DFT results

## gas-phase ligand exchange NiH(tmeda)Cl + BH3 → NiH2(tmeda) + BH2Cl, tmeda: tetramethylethylenediamine
ωB97M-V//ωB97X-D3(BJ) results
remark: not checked against measurements; a ground state's spin is unsure
ΔrH(298 K): 49.2 kJ/mol
ΔG of reaction at 100 °C and 1 bar: 51.1 kJ/mol
ΔG of reaction at 200 °C and 1 bar: 51.4 kJ/mol
ΔG of reaction at 300 °C and 1 bar: 51.8 kJ/mol
ΔG of reaction at 400 °C and 1 bar: 52.2 kJ/mol

## O on C's site with added H near the interface of nitrided SiO2 on the polar faces of 4H-SiC, d = 6.8 Å into 4H-SiC, interface 1, 4H-SiC (0001) (Si face)/nitrided SiO₂
HSE06 results
remark: one site in one model; the passivant doesn't stay bonded at the defect; not checked against measurements
Eb(H) at constant q = +1 (vs. free H atom, Eb > 0 means bound): 2.19 eV
Eb(H) at constant q = 0 (vs. free H atom, Eb > 0 means bound): 1.57 eV
hydrogen binding energy referenced to the isolated atom (εF = E_VBM of 4H-SiC, positive if favorable): 0.91 eV
H binding energy Eb (free-atom reference, positive if bound, EF at 4H-SiC midgap): 1.79 eV
H binding energy Eb (free-atom reference, positive if bound, EF at the 4H-SiC CBM): 1.68 eV

## otherwise adsorbate-free InAs(110) surface, reaction PH3(g) + Cl* → PH2* + HCl(g) (exchange with a surface group; the molecule's H atom bonds to the surface group's Cl atom, and the rest of the molecule stays on the surface) at a surface In atom, adjacent As-H group, surface supercell of 1.57 nm²
HSE06-D3(BJ)//r2SCAN+rVV10 results
remark: not checked against measurements
adsorption energy of the reactant before it reacts (negative values mean binding): -1.05 eV
energy of the separated products relative to the separated reactants: 0.92 eV

## NO adsorbed on Si-terminated CoSi2(111) precovered with 5.4 N per nm², 1.12 nm² cell
rev-vdW-DF2 results
remark: this method missed its lab check on clean surfaces; the surface itself rearranges; the layer rearranges into a higher form than its reference, and a lower one may exist; the layer has a lower arrangement that the search missed; may include a further rebuilding of the surface; the layer is metastable
adsorption energy, with more negative values meaning stronger binding: -2.47 eV